First-principles data

(001) LaO12Ti6 surface (C2/m) by r2SCAN meta-GGA -> surface energy 0.76 J/m²
(116) CoCu2O2S2Sr2 surface (I4/mmm) by r2SCAN meta-GGA -> surface energy 0.79 J/m²
Sr2FeH6 (Fm-3m), (331) surface, no spin by r2SCAN meta-GGA -> surface energy 0.77 J/m²
(100) BaIn4Te7 surface (Pmn2_1) by r2SCAN meta-GGA (remark: perhaps lowered by a distortion) -> surface energy 0.30 J/m²
(001) Pt3Ta surface (Pmmn) by r2SCAN meta-GGA -> surface energy 1.95 J/m²
CuP2 (P21/c), (100) surface by r2SCAN meta-GGA -> surface energy 0.51 J/m²
(114) Fe3LiNi12 surface (P4/mmm) by r2SCAN meta-GGA -> surface energy 2.15 J/m²
Hf3Ni7 (P-1), (1-11) surface, no spin by r2SCAN meta-GGA -> surface energy 2.42 J/m²
(0001) palmierite-type Ba3Nb2O8 surface (R-3m) by r2SCAN meta-GGA -> surface energy 0.71 J/m²
Fe4Ni5 (I4/mmm), (301) surface by r2SCAN meta-GGA -> surface energy 2.18 J/m²
(101) Hf15O32Si surface (P1) by r2SCAN meta-GGA -> surface energy 1.26 J/m²
(10-10) arsenic pentafluoride surface (P6_3/mmc) by r2SCAN+rVV10 -> surface energy 0.10 J/m²
TiPt8 (I4/mmm), (211) surface by r2SCAN meta-GGA -> surface energy 2.15 J/m²
Nb2SbO6F (Imma), (031) surface by r2SCAN meta-GGA (remark: perhaps lowered by a distortion) -> surface energy 0.24 J/m²
TiSb2 (I4/mcm), (211) surface by r2SCAN meta-GGA -> surface energy 0.95 J/m²
wurtzite GaP (P63mc), (10-10) surface by r2SCAN meta-GGA -> surface energy 0.78 J/m² [experiment: GaP (F-43m): surface energy = 2.6 J/m² (single crystal, (100) face, indentation bend fracture)]